{"formula": "diffusion of Cl along the fcc Cu Σ5 (210)[001] symmetric tilt GB", "xc": "r2SCAN meta-GGA", "remark": "this method missed its lab check", "segregation energy from the Cu lattice interior, most stable bulk site as reference (negative = stable segregation) [eV]": -1.37}
{"formula": "diffusion of Si along the coincidence interface between Cu(111) and N-terminated TiN(111)", "case": "4:3 coincidence cell, rotation angle 30°, TiN strained by -2.4% and -2.4%", "xc": "DFT (PBEsol)", "remark": "the same calculation in r2SCAN missed its lab check; an idealized interface", "segregation energy from the Cu lattice interior, most stable bulk site as reference (negative = stable segregation) [eV]": -0.36}
{"formula": "Al diffusion along the coincidence interface of Cu(111) with two sheets of 2H-MoS2", "case": "19:12 coincidence cell, rotation angle 6.6°, MoS2 strained by -0.2% and -0.2%", "xc": "RPBE+D4", "remark": "the same calculation in r2SCAN missed its lab check; an idealized interface", "segregation energy from the Cu lattice interior, most stable bulk site as reference (negative = stable segregation) [eV]": 0.04}
{"formula": "Sn diffusion along the Cu(111)/Al-terminated α-Al2O3(0001) coincidence interface", "case": "13:4 coincidence cell, rotation angle 13.9°, Al2O3 strained by -4.2% and -4.2%", "xc": "r2SCAN meta-GGA", "remark": "this method missed its lab check; an idealized interface; metastable, as the host can rebuild around the defect; the cell's two interfaces act on each other across the thin layer", "segregation energy from the Cu lattice interior, most stable bulk site as reference (negative = stable segregation) [eV]": -0.98}
{"formula": "Ru diffusion along the coincidence interface of Cu(111) with Ti(0001)", "case": "4:3 lattice match, 30° rotation, strains of -0.6% and -0.6% in Ti", "xc": "r2SCAN meta-GGA", "remark": "this method missed its lab check; an idealized interface; metastable, as the host can rebuild around the defect; the defect probably lies lower away from the interface", "segregation energy from the Cu lattice interior, most stable bulk site as reference (negative = stable segregation) [eV]": -1.17}
{"formula": "Ti diffusion along the coincidence interface of Cu(111) with N-terminated WC-type TaN(0001)", "case": "matched at 4:3 surface cells, rotated by 30°, TaN strained by -0.6% and -0.6%", "xc": "DFT (PBEsol)", "remark": "the same calculation in r2SCAN missed its lab check; an idealized interface; may depend on the cell's width", "segregation energy from the Cu lattice interior, most stable bulk site as reference (negative = stable segregation) [eV]": -3.01}
{"formula": "Cl diffusion along the coincidence interface of Cu(111) with N-terminated wurtzite AlN(000-1)", "case": "matched at 13:9 surface cells, rotated by 13.9°, AlN strained by -2.2% and -2.2%", "xc": "r2SCAN meta-GGA", "remark": "this method missed its lab check; an idealized interface; the cell's two interfaces act on each other across the thin layer", "segregation energy from the Cu lattice interior, most stable bulk site as reference (negative = stable segregation) [eV]": -1.58}